First-principles data

We ran r2SCAN on HgBaF4 in C2/c, monoclinic and found that its electrons per atom (filled shells, Ba 5p) is 5.9, its band centre from the valence band top (filled shells, Ba 5p) is -9.17 eV, its electrons per atom (filled shells, Hg 5d) is 9.9, its band centre from the valence band top (filled shells, Hg 5d) is -3.87 eV, its electrons per atom (filled shells, F 2p) is 5.8 and its band centre from the valence band top (filled shells, F 2p) is -2.04 eV.